Simulation summary

Q: What does PET-OMAD-S (machine-learned potential) give for In2ZnGeN4 [I-4]?
A: The formation energy from the elements is -0.2 eV atom⁻¹.

Task: estimate the GGA-PBEsol result for Ga2AsPSe6Te2 [P1].
Answer: formation energy from the elements -0.2 eV atom⁻¹

Q: What does r²SCAN give for Co2 Ga1 Ge1 [Fm-3m]?
A: The formation energy from the elements is -0.1 eV atom⁻¹.

Q: What does r²SCAN give for Ti2AlC MAX phase [P63/mmc]?
A: The formation energy from the elements is -0.8 eV atom⁻¹.

Task: estimate the GGA-PBEsol result for CsAgZnTe2 [I-4m2].
Answer: formation energy from the elements -0.5 eV atom⁻¹

Task: estimate the GGA-PBEsol result for D019 Ti3In [P63/mmc].
Answer: formation energy from the elements -0.2 eV atom⁻¹

Task: estimate the SevenNet-0 (machine-learned potential) result for Cr1 Ge1 Sr1 [P4/nmm] (remark: not the ground state).
Answer: formation energy from the elements -0.3 eV atom⁻¹

Task: estimate the WC result for Ag2 Sn2 Sr1 [I4/mmm] (remark: doubtful: it includes the strain energy of another functional's geometry).
Answer: formation energy from the elements -0.4 eV atom⁻¹

Task: estimate the TM result for B4 Sc1 Ti1 [P6/mmm] (superlattice with a 1 + 1 repeat).
Answer: formation energy from the elements -1.0 eV atom⁻¹

Q: What does GGA-PBEsol give for Au4 Pb1 Sb4 Sn1 [C2/m]?
A: The formation energy from the elements is 0.0 eV atom⁻¹.

Task: estimate the rMS-RPBEl result for KGaPH [P3m1].
Answer: formation energy from the elements -0.4 eV atom⁻¹

Q: What does HSE give for Ag1 Cu1 Mn1 Si1 Te4 [I-4]?
A: The formation energy from the elements is -0.3 eV atom⁻¹.